Computed values

1. FeGa4Al (#140): derived from the RPA on the volume (on r2SCAN's orbitals) density (RPA) 6.34 g/cm^3